compound, system, method, ZPVE correction to the reaction energy from separated reactants to the product [eV]
2×1-reconstructed Si(001) with all other surface sites terminated by Cl, "reaction SnCl2(g) → SnCl2* (addition to dangling bonds; the Sn atom bridges the two sites) at the two atoms of one dimer (bare Ge and bare Ge), lateral cell size 2.36 nm²", r²SCAN+rVV10, 0.04